PBEsol, harmonic run on Y2NbBe4S (yttrium niobium beryllium sulfide) in R-3m, element: Be finished: single-axis r.m.s. vibration amplitude of beryllium at 298 K calculated with the PBEsol functional = 0.080 Å